r²SCAN predicts that BaSnSb2O8 (space group P-3m1) has a density of 4.891 g/cm³, a mean distance to the nearest neighbour of 1.956 Å, a lattice constant a of 5.769 Å, a lattice constant c of 7.391 Å and a mean distance from the Sn site to its 6 nearest neighbours of 2.029 Å. r²SCAN predicts that MoFe2ScN (space group P4/mmm) (remark: not the ground state) has a density of 6.911 g/cm³, a mean distance to the nearest neighbour of 2.151 Å, a lattice constant a of 3.935 Å, a lattice constant c of 4.137 Å and a mean distance from the Sc site to its 12 nearest neighbours of 2.831 Å. r2SCAN+D3(BJ) predicts that Bi4S3 (space group R-3m) has a density of 7.726 g/cm³, a mean distance to the nearest neighbour of 2.853 Å, a lattice constant a of 4.162 Å, a lattice constant c of 80.12 Å and a mean distance from the S site to its first shell of neighbours of 2.873 Å. When Bi4S3 (ikunolite, R-3m) is measured, the density is 7.97 g/cm³ (natural mineral, about 8% of S replaced by Se, X-ray cell). GGA-PBEsol predicts that Mo3RhPt2 (space group P4/mmm) has a density of 14.72 g/cm³, a mean distance to the nearest neighbour of 2.699 Å, a lattice constant a of 2.699 Å, a lattice constant c of 12.09 Å and a mean distance from the Mo site to its 12 nearest neighbours of 2.750 Å. rVV10 predicts that AlBiSe3 (space group C2/m) has a density of 5.297 g/cm³, a mean distance to the nearest neighbour of 2.561 Å, a lattice constant a of 15.43 Å, a lattice constant b of 3.748 Å, a lattice constant c of 10.95 Å and a β of the conventional cell of 110.6 °. r²SCAN predicts that Au2GeSSe2 (space group Cmc21) has a density of 6.628 g/cm³, a mean distance to the nearest neighbour of 2.348 Å, a lattice constant b of 8.250 Å, a lattice constant c of 5.968 Å and a mean distance from the Au site to its 4 nearest neighbours of 2.717 Å. r²SCAN gives Si2SO3 (space group C2) a density of 2.273 g/cm³, a mean distance to the nearest neighbour of 1.698 Å, a lattice constant a of 8.839 Å, a lattice constant b of 4.840 Å, a lattice constant c of 5.360 Å and a β of the conventional cell of 119.8 °. r²SCAN predicts that Ti2Ni2GeSi (space group P4mm) has a density of 6.402 g/cm³, a mean distance to the nearest neighbour of 2.440 Å, a lattice constant a of 3.622 Å, a lattice constant c of 6.204 Å and a mean distance from the Ti site to its 13 nearest neighbours of 2.864 Å. r²SCAN predicts that Ag2ZnGeTe4 (space group I-4) has a density of 5.874 g/cm³, a mean distance to the nearest neighbour of 2.667 Å, a lattice constant a of 6.355 Å, a lattice constant c of 12.10 Å and a mean distance from the Ag site to its 4 nearest neighbours of 2.786 Å. r²SCAN gives SrNiCl6 (space group R-3m) a density of 3.059 g/cm³, a mean distance to the nearest neighbour of 2.327 Å, a lattice constant c of 7.365 Å and a mean distance from the Cl site to its first shell of neighbours of 2.231 Å. r²SCAN predicts that L12 Ni3Fe ((001) in-plane biaxial strain of -1.2%) has a density of 8.974 g/cm³, a mean distance to the nearest neighbour of 2.455 Å, a shortest distance from Ni to its first shell of neighbours of 2.455 Å, a longest distance from Ni to its first shell of neighbours of 2.486 Å and a strain normal to the (001) plane of 1.325 %. r2SCAN+D3(BJ) predicts that SbGaTe3 (space group P21/m) has a density of 5.907 g/cm³, a mean distance to the nearest neighbour of 2.698 Å, a lattice constant a of 8.579 Å, a lattice constant b of 4.301 Å, a lattice constant c of 9.128 Å and a β of the conventional cell of 106.5 °. HSE predicts that LaPdP (space group F-43m) has a density of 6.724 g/cm³, a mean distance to the nearest neighbour of 2.809 Å, a lattice constant a of 6.487 Å and a mean distance from the P site to its 4 nearest neighbours of 2.809 Å. r²SCAN gives SrAgGa (space group Imm2) a density of 6.035 g/cm³, a mean distance to the nearest neighbour of 2.888 Å, a lattice constant a of 4.784 Å, a lattice constant b of 7.672 Å, a lattice constant c of 7.953 Å and a mean distance from the Ga site to its 4 nearest neighbours of 2.743 Å. r²SCAN predicts that TaMoRu4Rh2 (space group P4/mmm) has a density of 12.93 g/cm³, a mean distance to the nearest neighbour of 2.683 Å, a lattice constant a of 5.441 Å, a lattice constant c of 3.849 Å and a mean distance from the Mo site to its 12 nearest neighbours of 2.699 Å. r²SCAN gives Ta2Ti4C3N3 (space group P3m1) a density of 8.560 g/cm³, a mean distance to the nearest neighbour of 2.151 Å, a lattice constant a of 3.009 Å, a lattice constant c of 15.62 Å and a mean distance from the Ti site to its 6 nearest neighbours of 2.162 Å.